Calculated properties

Within harmonic transition-state theory on optB88-vdW//rev-vdW-DF2, the reaction Rh(MeCp)* + H* → Rh* + MeCpH* on Rh(111) (MeCpH: 1-methylcyclopentadiene) (remark: the same calculation in rev-vdW-DF2 missed its lab check on barriers; the saddle is only one stage's, and another may be higher; DFT didn't follow the whole path) is found to have a log10 of the forward rate constant in s⁻¹ (200 °C, per site at unit coverages) of -1.3, a log10 of the forward rate constant in s⁻¹ (300 °C, per site at unit coverages) of 1.0, a log10 of the forward rate constant in s⁻¹ (400 °C, per site at unit coverages) of 2.6 and a log10 of the backward rate constant in s⁻¹ (300 °C, per site at unit coverages) of 9.0.
the reaction NH3* + F* → NH2* + HF* on Mo(321) was studied in harmonic transition-state theory on r2SCAN+rVV10//rev-vdW-DF2 (remark: the same calculation in rev-vdW-DF2 missed its lab check on barriers), where its log10 of the forward rate constant in s⁻¹ (200 °C, per site at unit coverages) equals 0.5, its log10 of the forward rate constant in s⁻¹ (300 °C, per site at unit coverages) equals 2.5, its log10 of the forward rate constant in s⁻¹ (400 °C, per site at unit coverages) equals 4.0 and its log10 of the backward rate constant in s⁻¹ (300 °C, per site at unit coverages) equals 9.8.
CH* → C* + H* on CH-precovered Ir(111) (7.8 CH/nm²) (surface cell area 1.03 nm²) was studied in harmonic transition-state theory on rev-vdW-DF2 (remark: this method missed its lab check on clean surfaces' barriers), where its log10 of the forward rate constant in s⁻¹ (200 °C) equals 0.7, its log10 of the forward rate constant in s⁻¹ (300 °C) equals 3.0, its log10 of the forward rate constant in s⁻¹ (400 °C) equals 4.5 and its log10 of the backward rate constant in s⁻¹ (300 °C, per site at unit coverages) equals 9.4.
the elementary step CH* -> C* + H* on the Ru(101̄5) surface was studied in harmonic transition-state theory on RPBE//rev-vdW-DF2, where its log10 of the forward rate constant in s⁻¹ (200 °C) equals 4.6, its log10 of the forward rate constant in s⁻¹ (300 °C) equals 6.1, its log10 of the forward rate constant in s⁻¹ (400 °C) equals 7.2 and its log10 of the backward rate constant in s⁻¹ (300 °C, per site at unit coverages) equals 5.3.
Within harmonic transition-state theory on r2SCAN+rVV10//rev-vdW-DF2, CH₃NH(ads) → CH₃N(ads) + H(ads) on Ni-terminated δ-Ni₂Si(100) (axes b < a < c) (remark: the same calculation in rev-vdW-DF2 missed its lab check on barriers) is found to have a log10 of the forward rate constant in s⁻¹ (200 °C) of -1.5, a log10 of the forward rate constant in s⁻¹ (300 °C) of 1.1, a log10 of the forward rate constant in s⁻¹ (400 °C) of 2.9 and a log10 of the backward rate constant in s⁻¹ (300 °C, per site at unit coverages) of 4.3.
Within harmonic transition-state theory on rev-vdW-DF2, the reaction TiCl4* + Al* → TiCl3* + AlCl* on Al-terminated γ-TiAl(110) (remark: this method missed its lab check on barriers; the saddle is only one stage's, and another may be higher; DFT didn't follow the whole path) is found to have a log10 of the forward rate constant in s⁻¹ (200 °C, per site at unit coverages) of 10.7, a log10 of the forward rate constant in s⁻¹ (300 °C, per site at unit coverages) of 11.0, a log10 of the forward rate constant in s⁻¹ (400 °C, per site at unit coverages) of 11.2 and a log10 of the backward rate constant in s⁻¹ (300 °C, per site at unit coverages) of 6.8.
Within harmonic transition-state theory on optB88-vdW//rev-vdW-DF2, the reaction CH3CH2CH3* → CH3CH2CH2* + H* on Si-terminated NiSi2(111) (remark: the same calculation in rev-vdW-DF2 missed its lab check on barriers) is found to have a log10 of the forward rate constant in s⁻¹ (200 °C) of -4.3, a log10 of the forward rate constant in s⁻¹ (300 °C) of -1.5, a log10 of the forward rate constant in s⁻¹ (400 °C) of 0.5, a log10 of the backward rate constant in s⁻¹ (300 °C, per site at unit coverages) of -4.4 and a log10 of the reaction probability per collision from the gas (300 °C) of -13.7.
Within harmonic transition-state theory on RPBE//rev-vdW-DF2, SiH₂N(CH₃)₂_ads → SiHN(CH₃)₂_ads + H_ads on silicon-terminated Mo₃Si(110) is found to have a log10 of the forward rate constant in s⁻¹ (200 °C) of 8.2, a log10 of the forward rate constant in s⁻¹ (300 °C) of 9.1 and a log10 of the forward rate constant in s⁻¹ (400 °C) of 9.7.
Within harmonic transition-state theory on RPBE//rev-vdW-DF2, dissociation of adsorbed CH₂CC into CHCC* and H* on Al-terminated θ-CuAl₂(001) (remark: the surface itself rearranges) is found to have a log10 of the forward rate constant in s⁻¹ (200 °C) of -0.7, a log10 of the forward rate constant in s⁻¹ (300 °C) of 1.8, a log10 of the forward rate constant in s⁻¹ (400 °C) of 3.6 and a log10 of the backward rate constant in s⁻¹ (300 °C, per site at unit coverages) of 5.3.
Within harmonic transition-state theory on RPBE//rev-vdW-DF2, the dissociation of adsorbed SiBr₂Cl₂ into adsorbed SiBr₂Cl and Cl on Si/Ti-terminated C54 TiSi₂(131) (a < b < c setting) (remark: it probably has a faster way to split; the reactant is unbound in this method, so this means little) is found to have a log10 of the forward rate constant in s⁻¹ (200 °C) of 12.7, a log10 of the forward rate constant in s⁻¹ (300 °C) of 12.7 and a log10 of the forward rate constant in s⁻¹ (400 °C) of 12.8.
Within harmonic transition-state theory on RPBE//rev-vdW-DF2, the conversion of adsorbed CHCHCHCHCC and adsorbed oxygen into adsorbed CCHCHCHCC and adsorbed OH on Cu(111) is found to have a log10 of the forward rate constant in s⁻¹ (200 °C, per site at unit coverages) of 5.6, a log10 of the forward rate constant in s⁻¹ (300 °C, per site at unit coverages) of 7.0, a log10 of the forward rate constant in s⁻¹ (400 °C, per site at unit coverages) of 7.9 and a log10 of the backward rate constant in s⁻¹ (300 °C, per site at unit coverages) of 2.5.
the MoSi₂(101̄1) surface reaction MoOI₂* → MoI₂* + O* (hexagonal crystal structure, Si-terminated slab) was studied in harmonic transition-state theory on RPBE//rev-vdW-DF2, where its log10 of the forward rate constant in s⁻¹ (200 °C) equals 5.6, its log10 of the forward rate constant in s⁻¹ (300 °C) equals 6.9, its log10 of the forward rate constant in s⁻¹ (400 °C) equals 7.8 and its log10 of the backward rate constant in s⁻¹ (300 °C, per site at unit coverages) equals 6.7.